* amorphous HfO2 with 6.7 OH per 100 Å² of surface, trichloro(cyclopentadienyl)hafnium adsorbed on a full inhibitor layer of aniline (bound by aniline + OH* → C6H6N* + H2O; 4.2 per nm²), 1.19 nm² of surface per supercell: transition-state theory on ωB97M-V//r2SCAN+rVV10 (remark: not checked against measurements; one patch of a glass that a learned potential made; with estimated vibrations) log10 of the rate constant of molecular desorption in s⁻¹ (150 °C) 10.9, log10 of the rate constant of molecular desorption in s⁻¹ (250 °C) 12.2, log10 of the rate constant of molecular desorption in s⁻¹ (350 °C) 13.1
* clean tungsten (110) surface, SiH3(NSi2H6) adsorbed on a full inhibitor layer of butanethiol (bound by BuSH → C4H9S* + ½ H2; 6.1 per nm²), less one molecule per cell,, 1.48 nm² of surface per supercell: transition-state theory on optB88-vdW//r2SCAN+rVV10 (remark: not checked against measurements; the reference layer relaxed to a lower form; with estimated vibrations) log10 of the rate constant of molecular desorption in s⁻¹ (150 °C) 10.5, log10 of the rate constant of molecular desorption in s⁻¹ (250 °C) 11.6, log10 of the rate constant of molecular desorption in s⁻¹ (350 °C) 12.3
* amorphous SiO2 dried to 1.4 free OH per nm², with strained Si atoms exposed, H2 adsorbed on a full inhibitor layer of aniline (bound by aniline → C6H6N* + H*; 1.4 per nm²), 1.45 nm² of surface per supercell: transition-state theory on optB88-vdW//r2SCAN+rVV10 (remark: r2SCAN+rVV10 missed its lab check on layers' densities and losses; one patch of a glass that a learned potential made; the slab has a lower form) log10 of the rate constant of molecular desorption in s⁻¹ (250 °C) 13.0, log10 of the rate constant of molecular desorption in s⁻¹ (350 °C) 13.0, log10 of the rate constant of molecular desorption in s⁻¹ (450 °C) 13.0
* clean TiN(100), hydridodimethylaluminium adsorbed on a full inhibitor layer of aniline (bound by aniline → C6H6N* + ½ H2; 4.5 per nm²), 1.78 nm² of surface per supercell: transition-state theory on r2SCAN+rVV10 (remark: not checked against measurements; with estimated vibrations) log10 of the rate constant of molecular desorption in s⁻¹ (150 °C) 12.6
* 2×1 reconstruction of the Si0.5Ge0.5 (100) surface terminated with one hydrogen per dimerized atom, MoO2Cl2 adsorbed, 1.22 nm² of surface per supercell: transition-state theory on r2SCAN+rVV10 (remark: not checked against measurements; one random arrangement of the alloy) log10 of the rate constant of molecular desorption in s⁻¹ (150 °C) 12.3
* clean ruthenium (0001) surface, tricarbonyl(trimethylenemethane)ruthenium adsorbed on a full inhibitor layer of phenylphosphonic acid (bound by PhPO3H2 → PC6H6O3* + ½ H2; 1.9 per nm²), 1.57 nm² of surface per supercell: transition-state theory on rev-vdW-DF2//r2SCAN+rVV10 (remark: not checked against measurements; with estimated vibrations) log10 of the rate constant of molecular desorption in s⁻¹ (150 °C) 12.4